Computed values

- GeSb2O6 (space group R3): SevenNet-l3i5 (machine-learned potential) volume 13.9 Å3/atom
- zinc-blende GaSb (space group F-43m), +3% biaxial strain in the (001) plane, other dimensions held: DFT-PBEsol avg. NN distance rNN 2.700 Å, d_min(Ga–first shell) 2.700 Å, distance from Ga to its farthest first-shell neighbor 2.700 Å
- tetragonal SnSi4C5 (space group No. 119): DFT-r2SCAN volume 11.4 Å3/atom
- monoclinic IrPt7Si8 (iridium platinum silicide) (space group No. 6), +3% biaxial strain parallel to (100), zero out-of-plane strain: DFT-r2SCAN calculated band-gap energy 0.00 eV
- monoclinic SnTi3CGe3 (space group No. 8): SevenNet-0 (machine-learned potential) (remark: doubtful: it relaxed to a cell whose proportions differ from the given one's by over 8%; without LO-TO splitting) highest phonon wavenumber at q = 0 (without LO–TO splitting) 594 1/cm
- monoclinic Ge3Si13 (space group No. 8), uniaxial [100] strain of -2%: PBE0@PBE calculated band-gap energy 1.53 eV
- Pb2Sn8Se5Te5 (space group Cm), -0.8% biaxial strain in the (001) plane: DFT-HSE06 calculated minimum direct band gap 0.326 eV
- MnHI (space group P63/mmc): SevenNet-0 (machine-learned potential) min. optical phonon freq. at Γ (imag. as negative) 35.71 1/cm